Calculated properties

Mo (molybdenum) [Im-3m], ordered In-for-Mo substitution (1 per 16 Mo sites), Mo15In (Pm-3m), neutral cell
functional: RPBE
mean a-axis lattice parameter in terms of the host cell: 3.195 angstrom

Cu (copper) [Fm-3m], ordered Nb-for-Cu substitution (1 per 16 Cu sites), charge-neutral Cu15Nb supercell (Im-3m)
functional: DFT (PBEsol)
mean a-axis lattice parameter in terms of the host cell: 3.614 angstrom

AlN (aluminium nitride) [P6_3mc], ordered B-for-Al substitution (1 per 2 Al sites), wurtzite, neutral AlBN2 cell (Cm), whole (0001) planes of B
functional: r2SCAN meta-GGA
remark: B has broken a bond, so the cell is no longer wurtzite
mean a-axis lattice parameter in terms of the host cell: 2.709 angstrom
⟨b⟩ of the host's cell: 3.135 angstrom
mean cell parameter c, normalised to the host cell: 4.813 angstrom
averaged lattice parameter α (host-cell basis): 102.21 °
mean host-cell angle γ: 115.61 °

W (wolfram) [Im-3m], ordered Te-for-W substitution (1 per 16 W sites), W15Te (Pm-3m), neutral cell
functional: DFT (PBEsol)
mean a-axis lattice parameter in terms of the host cell: 3.168 angstrom